Calculated properties

Na2Sr2Ti4VSi2O16(PO4) in C2 was studied in r²SCAN, where its bulk modulus equals 105 GPa.
NaPb6Sn intermetallic in Fm-3m, cubic was studied in r2SCAN+rVV10, where its E_f equals -0.05 eV/atom.